Simulation summary

compound	symmetry	theory	volume [Å³/atom]
GaB4P4Sb	Imm2	r2SCAN	14.4
Ba2SrZr2HfO9	P-3m1	SevenNet-0 (machine-learned potential)	15.0
RuCu3Ni5	I-4m2	PBEsol	13.2
SrLa2S2F4	I4/mmm	PBEsol+D3	17.5